Calculated properties

* fluorine-terminated m-ZrO$_2$(-111) with a F surface density of 18.0 nm⁻², reaction Zr* + F* + CH3COOH(g) → Zr(CH3COO)* + HF(g) at a top Zr atom (originally bonded to 6 F; already out on the surface, 6.4 Å from its lattice site), rebuilt surface structure, A$_{cell}$ = 1.33 nm²: ωB97M-V//r2SCAN+rVV10 (remark: not checked against measurements; the surface has many rebuilt forms, and lower ones may exist; the surface is metastable, as it has a lower form) ligand-uptake reaction energy -0.65 eV
* β-ZrF$_4$(100) plus one ZrF$_4$ formula unit, reaction Zr* + N2H4(g) → Zr(N2H4)* at the added Zr atom (originally bonded to 6 F), periodic surface cell, 1.54 nm² in area: RPBE//r2SCAN+rVV10 (remark: not checked against measurements) ligand-uptake reaction energy -1.00 eV
* fluorine-passivated α-Al$_2$O$_3$(0001) with 10.2 fluorine atoms per nm², reaction Al* + F* + Al(CH3)3(g) → Al(CH3)* + AlF(CH3)2(g) at a top Al atom (originally bonded to 3 F and 3 O), rebuilt surface structure, A$_{cell}$ = 1.37 nm²: r2SCAN+rVV10 (remark: not checked against measurements; a state may be metastable; the surface has many rebuilt forms, and lower ones may exist) ligand-uptake reaction energy -0.12 eV
* alpha-AlF$_3$ (01-12), 6-fold coordinated site, reaction Al(N2H4)* + N2H4(g) → Al(N2H4)2* at a top Al atom (originally bonded to 6 F), periodic surface cell, 1.92 nm² in area: r2SCAN+rVV10 (remark: not checked against measurements; a state may be metastable) ligand-uptake reaction energy 0.01 eV
* HfF$_4$(100), reaction Hf(THF)* + THF(g) → Hf(THF)2* at a top Hf atom (originally bonded to 6 F), periodic surface cell, 1.52 nm² in area: rev-vdW-DF2//r2SCAN+rVV10 (remark: not checked against measurements) ligand-uptake reaction energy -0.81 eV